## single Ru adatom on the Ta_0.75Mg_0.25 top layer of Ta(110)
transition-state theory on RPBE results
remark: not checked against measurements; the adatom is metastable, as it's lower once it enters or rearranges the surface; the added element's arrangement is assumed; the prefactor is assumed, and may be tenfold off
k_hop,2 per path, second-easiest direction (T = 25 °C): 6.7e-19 s⁻¹
k_hop,2 per path, second-easiest direction (T = 100 °C): 1.4e-12 s⁻¹
k_hop,2 per path, second-easiest direction (T = 250 °C): 2.4e-05 s⁻¹
k_hop,2 per path, second-easiest direction (T = 400 °C): 0.27 s⁻¹

## single Na adatom on Si(100)-(2×1), with one OH and one H on each dimer, and every OH on the same side of the row
transition-state theory on rev-vdW-DF2 with r2SCAN+rVV10's prefactor results
remark: the same calculation in r2SCAN+rVV10 missed its lab check on barriers; a lower route may have been missed
k_hop,2 per path, second-easiest direction (T = 25 °C): 0.0047 s⁻¹
k_hop,2 per path, second-easiest direction (T = 100 °C): 4.4 s⁻¹
k_hop,2 per path, second-easiest direction (T = 250 °C): 10000 s⁻¹
k_hop,2 per path, second-easiest direction (T = 400 °C): 780000 s⁻¹

## a single Pd adatom on bare AlN(10-10)
transition-state theory on r2SCAN+rVV10 results
remark: this method missed its lab check on barriers; a lower route may have been missed
k_hop,2 per path, second-easiest direction (T = 25 °C): 0.045 s⁻¹
k_hop,2 per path, second-easiest direction (T = 100 °C): 26 s⁻¹
k_hop,2 per path, second-easiest direction (T = 250 °C): 36000 s⁻¹
k_hop,2 per path, second-easiest direction (T = 400 °C): 2e+06 s⁻¹

## one adsorbed S atom on the bare (110) surface of InP
transition-state theory on PBEsol with r2SCAN+rVV10's prefactor results
remark: the same calculation in r2SCAN+rVV10 missed its lab check on barriers; probably depends on the cell's size
k_hop,2 per path, second-easiest direction (T = 25 °C): 0.13 s⁻¹
k_hop,2 per path, second-easiest direction (T = 100 °C): 68 s⁻¹
k_hop,2 per path, second-easiest direction (T = 250 °C): 84000 s⁻¹
k_hop,2 per path, second-easiest direction (T = 400 °C): 4.4e+06 s⁻¹

## isolated tantalum adatom on the (110) surface of copper subjected to 3% tensile biaxial strain
transition-state theory on r2SCAN+rVV10 results
remark: not checked against measurements; the adatom is metastable, as it's lower once it enters or rearranges the surface
k_hop,2 per path, second-easiest direction (T = 25 °C): 5e-22 s⁻¹
k_hop,2 per path, second-easiest direction (T = 100 °C): 2.8e-15 s⁻¹
k_hop,2 per path, second-easiest direction (T = 250 °C): 1.4e-07 s⁻¹
k_hop,2 per path, second-easiest direction (T = 400 °C): 0.0026 s⁻¹